r2SCAN, averaged at 300 K, over all directions gives CuTaO₃ (No. 167) an avg. mh* of 3.51 m_e.
r2SCAN meta-GGA gives WRu2 (Cmcm) a magnetization M of 0.00 μB/atom.